{"compound": "silver diffusion in the Cu lattice", "method": "r2SCAN+rVV10", "remark": "the same calculation in r2SCAN missed its lab check", "energy of the substitutional Ag above the most stable state of Ag there [eV]": 0.00, "energy of the pair of substitutional Ag and a vacancy on Cu sites above the most stable state of Ag there [eV]": 1.10}